Calculated properties

[HSE06+D3(BJ)] Hf2NbTe6 (C2/m), sheet, 1 layer: calculated band gap = 0.00 eV
[r2SCAN] ScBiSe3 (P21/m), (010) surface, 7.9 Å film: surface energy = 0.49 J/m^2
[HSE06] titanium cobalt nickel silicide (Ti2Co2NiSi4) (P-3m1, trigonal), (11-20) slab, 5.7 Å slab: calculated band gap = 0.00 eV
[r2SCAN] Li5RuO4 (C2/m): calculated band gap = 1.25 eV
[rVV10] BrPoSb (P3m1, trigonal), scandium dopant on a polonium site (Sc_{Po}), substitution level 1/9: total spin moment per cell = 1 Bohr magnetons, highest spin moment of any atom = 0.132 Bohr magnetons
[BEEF-vdW] Cd2S2Se3Zn3 (R3m, rhombohedral), (11-20) slab, 4.0 Å slab: electron affinity χ = 3.91 eV
[r²SCAN+SOC] Ni-Au-In compound NiAu5In4 (P-1, triclinic), silver dopant on an indium site (Ag_{In}) (next to 4 Au and 2 Ni), substitution level 1/12: electronic density of states near the Fermi level (within about 0.4 eV) = 0.371 states/eV per atom
[r2SCAN] copper tin sulfide (Cu2SnS3) (Cm, monoclinic): electronic density of states near the Fermi level (within about 0.4 eV) = 0.098 states/eV per atom
[PET-OMAD-S (machine-learned potential)] Ca-Cu-Zn compound CaCu4Zn2 (I4/mmm, tetragonal): G_Hill = 36.64 GPa, E_Hill = 97.14 GPa, stiffness matrix element C11 = 143.8 GPa, stiffness matrix element C12 = 81.51 GPa, stiffness matrix element C13 = 51.38 GPa, stiffness matrix element C33 = 178.7 GPa
[SCAN] Cu3Au-type Cu3Pt, sodium dopant on a platinum site (Na_{Pt}), 25% Na doping: electronic density of states near the Fermi level (within about 0.4 eV) = 0.340 states/eV per atom
[PBEsol] rubidium actinium lanthanum selenide (Rb2AcLaSe4) (P2/m, monoclinic), barium dopant on a lanthanum site (Ba_{La}), substitution level 1/4: substitution energy = 2.08 eV
[LDA] Co-Ni-Cu-Al compound CoNi2Cu2Al5 (P4mm, tetragonal) (remark: doubtful): spin polarisation near the Fermi level = -3.58 %